Simulation summary

Task: estimate the r²SCAN+rVV10 result for a surface Ge atom (bonded to H, Si and Ge, and to O of the adsorbate; level with the adsorbate-free surface's top heavy atom) beside reacted O3 (split into O (on Si) and O2 (on Ge and Si)) on H-terminated Si0.5Ge0.5(100)-(2×1) (one H per dimer atom) (surface coverage 0.82 nm⁻²) (remark: one random arrangement of the alloy; other products may be lower).
Answer: bond length d(Ge-H) 1.54 angstrom, bond length d(Ge-Si) 2.38 angstrom, Ge–Ge bond length 2.44 angstrom and surface–adsorbate Ge–O bond length 1.84 angstrom

Task: estimate the r²SCAN+rVV10 result for a Ge atom (bonded to 2 H) of gaseous germylene (GeH2) (isolated molecular species).
Answer: bond length d(Ge-H) 1.58 angstrom

Task: estimate the r²SCAN+rVV10 result for a Ge atom (bonded to 4 H) of gaseous germane (GeH4) (isolated molecular species).
Answer: bond length d(Ge-H) 1.52 angstrom